Compound	Symmetry	Case	Functional	Remark	Result
Rh(EtCp)(CO) adsorbed on Rh(111)	-	-	rev-vdW-DF2	this method missed its lab check	formation energy (against Rh(s), CH4(g), H2O(g) and H2(g)) 6.67 eV
sapphire (aluminum oxide)	-	Ga_Al, net spin 0 μB at charge 0 and 1 μB at charge -1	HSE06	one charge is never the lowest (negative U)	transition level above valence band (0/-1) 7.80 eV; transition level below conduction band (0/-1) 0.31 eV
Cl-terminated Ge(100)-(2×1) (one Cl per dimer atom)	-	etch step (*Ge)2(*GeCl)GeCl + HF(g) → (*Ge)2(*GeCl)GeF + HCl(g) (HF replacing Cl), 1.28 nm² cell	HSE06-D3(BJ)//r²SCAN+rVV10 with a CCSD(T) cluster correction	not checked against measurements	adsorption energy before reaction (negative if bound) -0.20 eV; reaction energy (from the separated reactants to the separated products) 0.44 eV; reaction energy (from the separated reactants to the adsorbed products, before desorption) 0.31 eV; desorption energy of the gaseous product 0.12 eV
gas-phase reaction GaCl2(dmp) → GaCl2 + dmp	-	dmp: 3-dimethylaminopropyl	PBE0-D3(BJ)	not checked against measurements	bond dissociation enthalpy at 298 K 393.2 kJ/mol; reaction entropy at 298 K and 1 bar 221 J/(mol K)
pristine (-111) facet of m-HfO₂	-	C atom (bonded to 3 H and N; one of 5 alike) of intact adsorbed HfCp(NMe2)3, coverage 0.76 per nm²	r²SCAN ΔSCF on r²SCAN+rVV10 geometries	not checked against measurements	core-level C 1s binding-energy shift (relative to C bonded to 3 H and N in gaseous HfCp(NMe2)3) -0.53 eV; initial-state part of the C 1s shift (relative to C bonded to 3 H and N in gaseous HfCp(NMe2)3) 0.74 eV; final-state (screening) part of the C 1s shift (relative to C bonded to 3 H and N in gaseous HfCp(NMe2)3) -1.27 eV
the reaction CH3NH2* → CH3NH* + H* on Co/Si-terminated CoSi(100)	-	-	optB88-vdW//rev-vdW-DF2	the same calculation in rev-vdW-DF2 missed its lab check	activation barrier from the adsorbed reactant 1.19 eV; energy of the transition state relative to the gas-phase reactant -0.26 eV
single gas-phase pair of neutral Kr and Hf atoms	-	lowest electronic state found, relative to the separate atoms	scalar-relativistic Hartree-Fock	not checked against measurements; lacks spin-orbit coupling, which matters here	interaction energy (3 Å apart) 0.595 eV; interaction energy (3.25 Å apart) 0.386 eV; interaction energy (3.5 Å apart) 0.248 eV
α-quartz silica	-	Hf_Si-Hᵢ associate, net spin 1 μB at charge 0 and 0 μB at charge -1, in a metastable form at charge 0	HSE06	one charge is never the lowest (negative U); such values missed their lab check	relaxation energy (charge 0, from the geometry of charge -1) 2.09 eV; relaxation energy (charge -1, from the geometry of charge 0) 3.17 eV
fluorinated silica glass (SiOF) at 7 at.% F (simulated as Si₃₆F₈O₆₈)	-	reaction Si-F + H2 → Si-H + HF of one molecule with one Si-F bond, at one 1.58 Å bond picked as typical, with the attacked Si bonded to F at 1.58, O at 1.60, O at 1.61 and O at 1.61 Å, and the leaving F to 1 Si, with the molecule beside it, before it reacts	r²SCAN+rVV10	the glass is a bond-switching model	Bader charge of the attacked Si 3.28 e; Bader charge of the leaving F -0.85 e; Bader charge of the molecule's attacking H 0.01 e; Bader charge of the transferred H -0.01 e
bare tetragonal SrTiO3(001), TiO2-ended	-	etch step *OH + *OH → *O + H2O(g) (H2O forming from OH and a neighbouring OH; once the site has reacted with 2 HF), 1.21 nm² cell	RPBE//r²SCAN+rVV10	not checked against measurements	desorption energy of the gaseous product -0.07 eV
Cu2 cluster on freestanding monolayer MoS₂ with one in 16 top S atoms missing	-	unreacted with the surface	r²SCAN+rVV10	this method missed its lab check; only one of the forms has an atom in the vacancy; a much lower form may have been missed	energy of the heaped or upright form less the flat-lying form 1.76 eV
free-standing Hf₀.₅Zr₀.₅O₂ slab (parent phase: polar orthorhombic Pca21, orientation: (111), cation layers: 5)	-	polar axis c, Hf and Zr in alternate planes, with 1 × (O added as a peroxide) on each face per 45 Å² cell	r²SCAN+rVV10	not checked against measurements	mean bond length of O bound to 3 cations (at the polarization's positive face) 2.16 Å; mean Bader charge of O bound to 3 cations (at the polarization's positive face) -1.33 e; mean bond length of O bound to 4 cations (at the polarization's positive face) 2.19 Å; mean Bader charge of O bound to 4 cations (at the polarization's positive face) -1.34 e; mean bond length of peroxide O bound to 2 cations (at the polarization's positive face) 2.24 Å; mean Bader charge of peroxide O bound to 2 cations (at the polarization's positive face) -0.70 e
amorphous In-Ga-Zn oxide (In:Ga:Zn = 3:1:2)	-	In atom (bonded to 5 O; 3.93 Å from the defect) at interstitial H (charge -1; as H on metal; nearest metals Zn at 1.7 Å, In at 1.9 Å, Ga at 2.4 Å, Zn at 3.2 Å and In at 3.3 Å)	r²SCAN	such values missed their lab check, which had only other elements; a learned potential made the glass; usually not the lowest form at this charge; the sign means little, as η is near 1	quadrupole coupling C_Q of ¹¹⁵In 127 MHz; field-gradient asymmetry η 0.91
aqueous equilibrium C6H21N4³⁺ ⇌ C6H20N4²⁺ + H⁺	-	ligand, in any protonation state: triethylenetetramine	ωB97M-V/SMD//B3LYP-D4 with 12 explicit outer waters plus a DLPNO-CCSD(T) correction found without them	the method's mean absolute error on like measurements is 1.0 log units	pKa at 25 °C 8.9
aqueous In(OH)2(H2O)-AsH2	-	before any attack on the bond shown by the dash	B3LYP-D4/C-PCM	-	In-As distance (bond to the leaving group) 2.590 Å
hexagonal ruthenium	P6₃/mmc	Cd substituting for Ru at the unstable stacking fault for 1/3[-12-10] slip on (10-10)	PBEsol on r²SCAN geometries	not checked against measurements; the reference site may not be converged	segregation energy (on the site nearest the fault plane, negative if bound) -0.715 eV
surface reaction CH₃C(CH₂)CH₃* + O* ⟶ CH₃C(CH₂)CH₂* + OH* on the Mo(111) slab	-	-	r²SCAN+rVV10//rev-vdW-DF2	the same calculation in rev-vdW-DF2 missed its lab check	activation barrier from the separately adsorbed reactants 0.76 eV
W substituting for Al at the Σ3 (112)[1-10] symmetric tilt grain boundary in RhAl with the CsCl structure	-	one solute atom per 0.87 nm²	r²SCAN	not checked against measurements	Rice-Wang change in the work of separation per solute atom (negative if embrittling) (solute at its most stable site on either fracture surface) -0.61 eV; change in the work of separation per area (solute at its most stable site on either fracture surface) -0.11 J/m²; free-surface segregation energy from a substitutional site in bulk RhAl (negative if bound) (solute at its most stable site on either fracture surface) -1.51 eV
the reaction SiH4* → SiH3* + H* on Ni/Si-terminated NiSi(111) precovered with 1.3 (Cp) per nm²	-	1.54 nm² cell	harmonic transition-state theory on optB88-vdW//rev-vdW-DF2	the same calculation in rev-vdW-DF2 missed its lab check on clean surfaces' barriers; an adsorbed state may be short-lived; the barrier may be too low, as DFT didn't follow the whole path	log10 of the forward rate constant in s⁻¹ (200 °C) 8.6; log10 of the forward rate constant in s⁻¹ (300 °C) 8.9; log10 of the forward rate constant in s⁻¹ (400 °C) 9.2
Nb	Im-3m	vacancy of Nb	PBEsol	this method missed its lab check	relaxation volume -7.9 Å³
reaction V(SH)₄(g) + e⁻ → V(SH)₃⁻(g) + SH(g)	-	-	CCSD(T)//ωB97X-D3(BJ)	not checked against measurements; a large triples correction	thermochemical threshold energy at 0 K 0.48 eV
adsorbed CO₂ on Al/Sc-terminated Al₃Sc(111)	-	-	rev-vdW-DF2	this method missed its lab check on binding energies	harmonic free energy of adsorption at 10 Pa (200 °C) -0.02 eV; harmonic free energy of adsorption at 10 Pa (300 °C) 0.24 eV; harmonic free energy of adsorption at 10 Pa (400 °C) 0.49 eV
oxygen vacancy in amorphous Ga–Zn–O (Ga:Zn = 2:1)	-	168-atom sample no. 7	DD-PBE0	a learned potential made the glass; not checked against measurements; corrected for the glass's own relaxation	transition level below conduction band (+2/0, between each charge's most stable site) 0.51 eV
anatase TiO₂ co-doped with 1 Y and 1 Ta on Ti sites per 8 formula units	-	lowest arrangement found, stress-free, space group P1	r²SCAN+rVV10	not checked against measurements	largest displacement of O from its ideal site 0.55 Å